Calculated properties

According to r²SCAN, a (112̄2)-oriented SnBaTeO₆ surface (P312, No. 149) has a specific surface energy of 0.92 J/m^2.
According to r2SCAN+D4, a (0001)-oriented As₄SeS₂ surface (R3̄m, No. 166) has a specific surface energy of 0.14 J/m^2.